- TiSi2(001) (Strukturbericht C54, clean surface), Pt atom (in C3H9Pt; bonded to 3 C, and to 2 Si and Ti of the surface) of reacted Pt(MeCp)Me3 (split into C3H9Pt (on Si and Ti) and C6H7 (on Ti)), θ = 0.64 nm⁻²: PBEsol ΔSCF on r2SCAN+rVV10 geometries (remark: not checked against measurements; the thin slab distorts; the surface is metastable, as it has a lower form; other products may be lower; less sure for a transition metal in a compound) core-level Pt 4f7/2 binding-energy shift (relative to Pt bonded to 8 C in gaseous Pt(MeCp)Me3, after adding the adsorbate-free surface's work function) -2.09 eV
- bare Mo(110) slab, Pt atom (in C8H13Pt; bonded to 3 C, and to 3 Mo of the surface) of the adsorbed product of the step Pt(MeCp)Me3 → Pt(MeCp)Me2* + Me*, θ = 0.89 nm⁻²: RPBE ΔSCF on r2SCAN+rVV10 geometries (remark: not checked against measurements; the product may have lower forms; less sure for a transition metal in a compound) core-level Pt 4f7/2 binding-energy shift (relative to Pt bonded to 8 C in gaseous Pt(MeCp)Me3, after adding the adsorbate-free surface's work function) -2.19 eV
- gaseous tetrakis(trifluorophosphine)platinum (Pt(PF3)4), Pt atom (bonded to 4 P), isolated molecule: r2SCAN ΔSCF on r2SCAN+rVV10 geometries (remark: its lab check passed, but lacked some of these elements; less sure for a transition metal in a compound) core-level Pt 4f7/2 binding-energy shift (relative to Pt bonded to 8 C in gaseous Pt(MeCp)Me3) 1.66 eV, initial-state part of the Pt 4f7/2 shift (relative to Pt bonded to 8 C in gaseous Pt(MeCp)Me3) 1.85 eV, final-state (screening) part of the Pt 4f7/2 shift (relative to Pt bonded to 8 C in gaseous Pt(MeCp)Me3) -0.19 eV
- bare Ir(111) slab, Pt atom (bonded to 6 C) of intact adsorbed Pt(MeCp)Me3, θ = 0.98 nm⁻²: r2SCAN ΔSCF on r2SCAN+rVV10 geometries (remark: not checked against measurements; a charge-transfer final state, so the main line may lie higher; less sure for a transition metal in a compound) core-level Pt 4f7/2 binding-energy shift (relative to Pt bonded to 8 C in gaseous Pt(MeCp)Me3, after adding the adsorbate-free surface's work function) -0.12 eV, final-state (screening) part of the Pt 4f7/2 shift (relative to Pt bonded to 8 C in gaseous Pt(MeCp)Me3, after adding the adsorbate-free surface's work function) -2.41 eV
- bare Ru(0001), Pt atom (in C9H15Pt; bonded to 8 C) of the adsorbed product of the step Pt(MeCp)Me3 → C9H15Pt* + H* (Pt(MeCp)Me3 dissociates at a C-H bond of the ring's methyl), coverage 0.99 per nm²: RPBE ΔSCF on r2SCAN+rVV10 geometries (remark: not checked against measurements; the product may have lower forms; a charge-transfer final state, so the main line may lie higher; less sure for a transition metal in a compound) core-level Pt 4f7/2 binding-energy shift (relative to Pt bonded to 8 C in gaseous Pt(MeCp)Me3, after adding the adsorbate-free surface's work function) -0.53 eV